Simulation summary

At the HSE06 level, K₃TlF₄ [I4/mmm] shows a computed bandgap energy of 5.20 eV. According to HSE06, KNa₄Cl₅ [C2/m] has a computed bandgap energy of 6.53 eV. According to HSE06, gold(I) chloride [P4₂/ncm] has a computed bandgap energy of 2.82 eV. At the HSE06 with spin-orbit coupling level, MgZrS₂ [P6₃/mmc] shows a computed bandgap energy of 0.76 eV.